First-principles data

a-SiO2 with a surface OH coverage of 4.1 per nm², reaction O-H* + MoCl5 → O-MoCl4* + HCl at a full inhibitor layer of (3-aminopropyl)triethoxysilane (bound by APTES + H* → SiC7H18NO2* + C2H6O; 1.4 per nm²), lateral cell area: 1.45 nm² / rev-vdW-DF2//r2SCAN+rVV10 (remark: not checked against measurements; an unconfirmed saddle; one patch of a glass that a learned potential made; the slab has a lower form) / transition-state level, with the zero of energy at the separated reactants: 0.30 eV / activation energy from the adsorbed state: 0.92 eV / transition-state energy difference between the inhibited and uninhibited surfaces (inhibited − uninhibited, each at its best site): 0.61 eV